Calculated properties

Crystal & Space group & Method & DFT-r2SCAN adsorption energy of atomic fluorine [eV] \\
\hline
ordered Hf0.5Zr1.5N (20-21) surface & P-3m1 & DFT-r2SCAN & -3.263 \\